First-principles data

Calculations on 4H-SiC with EDIP (force field) yield an energy relative to the R3m phase of 0.00 meV/atom.